Simulation summary

| crystal | symmetry | system | method | result |
|---|---|---|---|---|
| tetragonal ordered AlP0.5As0.5 | P-4m2 | on the lattice of Ga2PAs | r²SCAN | calculated lowest direct band-gap energy E_dir 1.774 eV |
| rhombohedral Sr4N2HBr | R-3m | - | SevenNet-l3i5 (machine-learned potential) | average volume per atom 22.7 A^3/atom |